First-principles data

crystal & symmetry & case & functional & result \\
\hline
BaGeO$_3$ & P2$_1$2$_1$2$_1$, orthorhombic & nitrogen at the oxygen position, Wyckoff site 4a, x = 0.21, y = 0.29, z = 0.95 & r2SCAN with HSE06 band edges & number of singly occupied orbitals in the +2 charge state 1; number of singly occupied orbitals in the +1 charge state 0.00; number of singly occupied orbitals in the 0 charge state 1; number of singly occupied orbitals in the -1 charge state 0.00 \\
Ca$_2$CoRhSn$_4$ & Amm2, orthorhombic & (010) surface, Ca$_2$CoRhSn$_4$ termination above Ca$_2$CoRhSn$_4$ & r2SCAN & mean of the two principal surface stresses (tension positive) 1.5 N/m \\
wurtzite-stannite Cu$_2$MnSiSe$_4$ & - & (110) surface, MnSe termination above CuSe & r2SCAN & mean of the two principal surface stresses (tension positive) -0.4 N/m \\
LuV$_2$O$_6$ & P$\bar{1}$, triclinic & (100) surface, O termination above O and V, from the bulk band edges & r2SCAN+U & ionization potential (IP) 6.66 eV \\